Formula	Symmetry	Case	Theory	Remark	Result
HfZrO$_{4}$	Cmmm	(010) face, 6.9 Å thick film	GGA-PBE	-	mean NN distance 2.004 angstrom; film thickness t from the outermost nuclear positions 6.390 angstrom; minimum distance between any two atoms 1.921 angstrom
InAl$_{2}$P$_{2}$As	P3m1	(11$\bar{2}$0) face, 6.0 Å thick film	GGA-PBEsol	-	mean NN distance 2.400 angstrom; film thickness t from the outermost nuclear positions 4.897 angstrom; minimum distance between any two atoms 2.323 angstrom
RuFe$_{2}$Ni$_{3}$	P4/mmm	(110) face, 3.5 Å thick film	GGA-PBEsol	-	mean NN distance 2.374 angstrom; film thickness t from the outermost nuclear positions 1.739 angstrom; minimum distance between any two atoms 2.326 angstrom
AlGaTeSe	-	atomically thin sheet	GGA-PBE	-	mean NN distance 2.535 angstrom; vertical distance between the top and bottom atoms 4.948 angstrom; lattice parameter a 6.879 angstrom; mean Al–neighbor distance (4 nearest neighbors) 2.568 angstrom; mean Ga–neighbor distance (4 nearest neighbors) 2.589 angstrom
InAl$_{6}$	-	(100)-oriented slab, around 14 Å thick, {221} surface in the parent cubic setting, substitutional Zn on the outermost Al sites	GGA-PBEsol	-	mean NN distance 2.767 angstrom; vertical distance between the top and bottom atoms 13.36 angstrom; minimum distance d$_{min}$ from a substitution site to any atom in the rest of the slab 2.626 angstrom
hexagonal Sn$_{2}$KAsBr$_{2}$	P$\bar{6}$m2, no. 187	(11$\bar{2}$0) slab, film thickness 4.2 Å	GGA-PBEsol	-	mean NN distance 2.858 angstrom; film thickness t from the outermost nuclear positions 2.108 angstrom; minimum distance between any two atoms 2.762 angstrom
Sn$_{2}$S$_{3}$Se	Cm	atomically thin sheet, 1L	PBE+D3(BJ)	-	mean NN distance 2.604 angstrom; vertical distance between the top and bottom atoms 3.114 angstrom; lattice parameter a 3.700 angstrom; lattice parameter b 6.399 angstrom
Ga$_{2}$NP	R3m	(11$\bar{2}$0) face, 5.3 Å thick film	GGA-PBEsol	-	mean NN distance 2.010 angstrom; film thickness t from the outermost nuclear positions 4.337 angstrom; minimum distance between any two atoms 1.864 angstrom
Al$_{5}$GaN$_{6}$	-	(10$\bar{1}$0)-oriented slab, approximately 9 Å in thickness, {11-20}-oriented in the parent hexagonal frame, scandium in place of the outermost aluminum	GGA-PBEsol	-	mean NN distance 1.920 angstrom; vertical distance between the top and bottom atoms 8.209 angstrom; minimum distance d$_{min}$ from a substitution site to any atom in the rest of the slab 2.020 angstrom
Li$_{2}$GaPTe	P4/mmm	(110) face, 5.1 Å thick film	GGA-PBE	-	mean NN distance 2.560 angstrom; film thickness t from the outermost nuclear positions 3.033 angstrom; minimum distance between any two atoms 2.407 angstrom
HfZr$_{2}$N$_{3}$	Immm	(001) face, 14.6 Å thick film	GGA-PBE	-	mean NN distance 2.226 angstrom; film thickness t from the outermost nuclear positions 12.74 angstrom; minimum distance between any two atoms 2.156 angstrom
MoSiC$_{2}$	P3m1	(11$\bar{2}$0) face, 6.2 Å thick film	GGA-PBE	-	mean NN distance 1.883 angstrom; film thickness t from the outermost nuclear positions 4.949 angstrom; minimum distance between any two atoms 1.805 angstrom
Fe2CoAl	P4/mmm	(110) surface, 7.7 Å film	GGA-PBEsol	-	mean NN distance 2.389 angstrom; film thickness t from the outermost nuclear positions 6.113 angstrom; minimum distance between any two atoms 2.344 angstrom
monoclinic Cu$_{2}$GeS$_{3}$	-	(010) face, 16.7 Å thick film	GGA-PBEsol	-	mean NN distance 2.240 angstrom; film thickness t from the outermost nuclear positions 15.40 angstrom; minimum distance between any two atoms 2.196 angstrom
TiTaCAl	R3m	(11-20) surface, 7.7 Å film	GGA-PBE	-	mean NN distance 2.263 angstrom; film thickness t from the outermost nuclear positions 6.157 angstrom; minimum distance between any two atoms 2.036 angstrom
InSb$_{3}$Se$_{3}$Te$_{3}$	Cm	atomically thin sheet, 1L	PBE+D3(BJ)	-	mean NN distance 2.846 angstrom; vertical distance between the top and bottom atoms 7.307 angstrom; lattice parameter a 4.129 angstrom; lattice parameter b 7.092 angstrom
Mn$_{2}$B	I4/mcm	(101) face, 8.0 Å thick film	GGA-PBE	doubtful	mean NN distance 2.085 angstrom; film thickness t from the outermost nuclear positions 6.678 angstrom; minimum distance between any two atoms 1.972 angstrom
V$_{3}$CrO$_{4}$Br$_{4}$	-	atomically thin sheet	GGA-PBE	-	mean NN distance 2.153 angstrom; vertical distance between the top and bottom atoms 5.408 angstrom; lattice parameter a 6.790 angstrom; lattice parameter b 7.689 angstrom; mean V–neighbor distance (4 nearest neighbors) 2.039 angstrom; mean Cr–neighbor distance (4 nearest neighbors) 2.030 angstrom
FeCoNi	I4mm	(100) face, 6.2 Å thick film	GGA-PBE	-	mean NN distance 2.404 angstrom; film thickness t from the outermost nuclear positions 4.825 angstrom; minimum distance between any two atoms 2.344 angstrom
rock-salt CaSe	Fm-3m	(001) surface, 14.9 Å film	GGA-PBE	-	mean NN distance 2.946 angstrom; film thickness t from the outermost nuclear positions 12.01 angstrom; minimum distance between any two atoms 2.898 angstrom
In$_{2}$GaAl$_{2}$P$_{5}$	Cm	(010) face, 4.0 Å thick film	GGA-PBE	-	mean NN distance 2.352 angstrom; film thickness t from the outermost nuclear positions 2.827 angstrom; minimum distance between any two atoms 2.299 angstrom
1T-CrTe2	P-3m1	sheet, 5 layers	rev-vdW-DF2	-	mean NN distance 2.684 angstrom; vertical distance between the top and bottom atoms 27.59 angstrom; average interlayer spacing 6.104 angstrom
GeSSe	P3m1	atomically thin sheet, 1L	r²SCAN+D3(BJ)	-	mean NN distance 2.465 angstrom; vertical distance between the top and bottom atoms 2.869 angstrom; lattice parameter a 3.500 angstrom
hcp Ru	P63/mmc	(0001) surface, 12.7 Å film	GGA-PBEsol	-	mean NN distance 2.584 angstrom; film thickness t from the outermost nuclear positions 10.46 angstrom; minimum distance between any two atoms 2.560 angstrom
chalcopyrite CuInSe$_{2}$	I$\bar{4}$2d	(110) face, 8.2 Å thick film	GGA-PBEsol	-	mean NN distance 2.403 angstrom; film thickness t from the outermost nuclear positions 6.647 angstrom; minimum distance between any two atoms 2.307 angstrom
Ta	Im$\bar{3}$m	(001) face, 8.3 Å thick film	GGA-PBE	-	mean NN distance 2.784 angstrom; film thickness t from the outermost nuclear positions 6.268 angstrom; minimum distance between any two atoms 2.757 angstrom
β-Ga$_{2}$Se$_{3}$	Cc	(010) face, 18.0 Å thick film	GGA-PBE	-	mean NN distance 2.409 angstrom; film thickness t from the outermost nuclear positions 16.33 angstrom; minimum distance between any two atoms 2.343 angstrom
Fe$_{3}$C	-	(100)-oriented slab, ca. 8 Å thick, outermost iron exchanged for cobalt	GGA-PBE	-	mean NN distance 1.928 angstrom; vertical distance between the top and bottom atoms 6.575 angstrom; minimum distance d$_{min}$ from a substitution site to any atom in the rest of the slab 1.886 angstrom
InGaPAs	Pmn2$_{1}$	(100) face, 6.2 Å thick film	GGA-PBE	-	mean NN distance 2.441 angstrom; film thickness t from the outermost nuclear positions 4.626 angstrom; minimum distance between any two atoms 2.337 angstrom
Pt$_{2}$AgZn	P4/mmm	(110) face, 4.0 Å thick film	GGA-PBE	-	mean NN distance 2.686 angstrom; film thickness t from the outermost nuclear positions 2.485 angstrom; minimum distance between any two atoms 2.622 angstrom
Nb$_{2}$AsP	Pmm2	(100) face, 5.1 Å thick film	GGA-PBEsol	-	mean NN distance 2.489 angstrom; film thickness t from the outermost nuclear positions 3.340 angstrom; minimum distance between any two atoms 2.358 angstrom
scheelite-type RbTcO$_{4}$	-	(001) face, 13.1 Å thick film	GGA-PBEsol	-	mean NN distance 1.911 angstrom; film thickness t from the outermost nuclear positions 11.68 angstrom; minimum distance between any two atoms 1.706 angstrom